Simulation summary

α-quartz SiO2 [P3221, trigonal], Cu–N defect pair (Cu_i–N_O), charge -1, spin 1/2, about C1 symmetry, nucleus: O with 2 Si at 1.60 to 1.71 Å, 2.74 Å from the atom with the most spin | PBEsol on HSE06 geometries (remark: this charge is never the stable one) | isotropic ¹⁷O hyperfine coupling a -79.2 MHz | axial ¹⁷O hyperfine coupling b (A∥ = a + 2b) -19.9 MHz | quadrupole coupling eQVzz/h of ¹⁷O -4.30 MHz | net spin on the atom (in its Voronoi cell) 0.130 electrons
m-HfO2, P substitutional on Hf (PHf), charge 0, spin 1/2, about C1 symmetry, nucleus: O with 3 Hf at 2.06 to 2.16 Å, 2.76 Å from the atom with the most spin | DD-PBE0 on HSE06 geometries (remark: this charge is never the stable one) | isotropic ¹⁷O hyperfine coupling a -14.8 MHz | axial ¹⁷O hyperfine coupling b (A∥ = a + 2b) -4.15 MHz | quadrupole coupling eQVzz/h of ¹⁷O -0.91 MHz | net spin on the atom (in its Voronoi cell) 0.030 electrons